Simulation summary

copper cobalt selenide (Cu3Co2Se4) [P-42m], (101) face by r2SCAN meta-GGA => specific surface energy 0.42 J m⁻²